{"formula": "rock-salt LaAs", "case": "Zr substituting for La, sublattice concentration 1/27", "xc": "GGA-PBEsol", "unit cell dimension a [Å]": 6.082, "⟨d_NN⟩ (dopant site, 6-fold coordination) [Å]": 2.854, "volumetric strain based on volume per atom [%]": -1.412}
{"formula": "orthorhombic PdKCsBr4", "sg": "#47", "case": "neutral Br-site vacancy, supercell size: 28 atoms, reference: pure elements", "xc": "r²SCAN", "remark": "doubtful: it includes the strain energy of another functional's geometry", "energy of formation [eV]": 2.2}
{"formula": "hexagonal AuNaSe", "sg": "#194", "case": "(11-20) surface plane, 8.8 Å slab", "xc": "revPBE+D3", "ionization potential [eV]": 4.9}
{"formula": "skippenite (Bi2Se2Te)", "sg": "R-3m", "case": "sheet, 3 layers", "xc": "r2SCAN+D3(BJ)", "ionization potential [eV]": 5.6}
{"formula": "rhombohedral Mn2TiB6", "sg": "#166", "case": "neutral Mn-site vacancy, supercell size: 36 atoms, reference: pure elements", "xc": "MACE-MPA-0 (machine-learned potential)", "energy of formation [eV]": 2.0}
{"formula": "MoTiS3Te", "sg": "P3m1", "xc": "GGA-PBEsol", "remark": "doubtful", "density of states within about 0.4 eV of the Fermi energy [states/eV per atom]": 0.474, "spin polarisation in the vicinity of the Fermi level [%]": 9.11}
{"formula": "orthorhombic ZnMgO2", "sg": "#51", "case": "Al substituting for Zn, biaxially strained by +2% in (100) (hexagonal {0001}), doped with 25% aluminum", "xc": "PBE+D3(BJ)", "unit cell dimension a [Å]": 4.240, "unit cell dimension b [Å]": 3.559, "length of lattice vector c [Å]": 6.126, "⟨d_NN⟩ (dopant site, 5-fold coordination) [Å]": 1.910, "volumetric strain based on volume per atom [%]": -0.039}
{"formula": "tetragonal Ru2VTa", "sg": "#123", "xc": "GGA-PBEsol", "volume [Å^3/atom]": 14}
{"formula": "Al4PAsSb2", "sg": "R3m", "xc": "GGA-PBE", "elastic stiffness coefficient c13 [GPa]": 30.42, "elastic stiffness coefficient c33 [GPa]": 121.4, "elastic stiffness coefficient c44 [GPa]": 29.74, "Poisson's ratio (Voigt–Reuss–Hill average)": 0.258, "empirical-model Hv [GPa]": 5.138, "polycrystalline longitudinal sound velocity [km s⁻¹]": 5.348}
{"formula": "hexagonal NbTaS4", "sg": "#194", "xc": "PBE+D3(BJ)", "ΔH_f [eV atom⁻¹]": -1.2}
{"formula": "NiGe", "case": "(100) thin film, ≈8 Å thick, Ge → Si substitution at the outermost Ge sites", "xc": "GGA-PBE", "electron work function [eV]": 4.8}
{"formula": "BaTiO3", "sg": "Pm", "case": "neutral O vacancy (next to 1 Ti), 30-atom cell, from the pure elements", "xc": "GGA-PBE", "remark": "doubtful: it includes the strain energy of another functional's geometry", "energy of formation [eV]": 5.2}
{"formula": "SiGe", "sg": "P3m1", "case": "(11-20) surface, 7.9 Å film, hydrogen-capped", "xc": "DFT-LDA", "ionization potential [eV]": 4.7}
{"formula": "monoclinic Al6NbHf", "sg": "#12", "case": "(010) surface plane, 3.9 Å slab", "xc": "GGA-PBE", "mean nearest-neighbor separation [Å]": 2.665, "height difference between the highest and lowest nuclei in the film [Å]": 2.135, "shortest interatomic contact [Å]": 2.563}
{"formula": "rhombohedral NbTaLi2O6", "sg": "#146", "xc": "GGA-PBE", "remark": "doubtful: it includes the strain energy of another functional's geometry", "ΔH_f [eV atom⁻¹]": -2.6}
{"formula": "monoclinic GaAlLi2O4", "sg": "#7", "xc": "SevenNet-l3i5 (machine-learned potential)", "ΔH_f [eV atom⁻¹]": -2.4}